Simulation summary

formula  symmetry  case  functional  γ_surf [J/m²]
NdNi2Si2  I4/mmm  (105)-oriented surface, no spin  GGA-PBEsol  1.71
TbGa3  P63/mmc  (10-10)-oriented surface  r²SCAN  1.03
germanium diselenide (GeSe2)  Fdd2  (111)-oriented surface  r²SCAN+rVV10  0.24
MgGe3P2  I-4m2  (101) surface  r²SCAN  0.91
CsRu(CN)3  I-43m  (100)-oriented surface  r²SCAN+rVV10  0.71
TiWC2  R-3m  (10-17) surface  r²SCAN  2.37
BaCa2P2  P-3m1  (20-21) surface  r²SCAN+rVV10  0.76
AgInS2  P41212  (001) surface  r²SCAN  0.40
Cs4BiSb3  P21  (101) surface  r²SCAN  0.14
CaCdO2  P4/mmm  (001)-oriented surface  r²SCAN  0.81
Rb3KLi2Fe2F12  P4/nmm  (001) surface  r²SCAN  0.45
Al2Mo3N6  P63/mcm  (10-12)-oriented surface  r²SCAN+rVV10  3.08
Zr6SiB11  P-62m  (11-22)-oriented surface  r²SCAN  2.42
Ti4SiN3  P-3m1  (10-16)-oriented surface  r²SCAN  1.60
Sc2TiNb2In  P4/mmm  (001) surface  GGA-PBEsol  1.24
WMo  Cmmm  (110)-oriented surface  r²SCAN  3.44